DFT results

1. LiZnPTe₂Se₂ (C2): optB86b-vdW (remark: doubtful: it includes the strain energy of another functional's geometry) mixing enthalpy with respect to I4̄ LiZnPTe₄ and I4̄ LiZnPSe₄ 4.531 meV/atom